Computed values

1. orthorhombic AgGaSO (#24): HSE06 energy of mixing from AgGaS2 and AgGaO2 in the I-42d structure 20.12 meV/atom